DFT results

Co₄HfZrSi₄ in Cmmm
functional: MACE-MPA-0 (machine-learned potential)
compression modulus: 189 GPa

Ta₆SnSb in Pm3̄
functional: DFT (PBE)
compression modulus: 184 GPa

PdNi₄ in C2/m
functional: EAM (force field)
compression modulus: 160 GPa

CaAsP₂ in C2/m
functional: PET-OMAD-S (machine-learned potential)
compression modulus: 50 GPa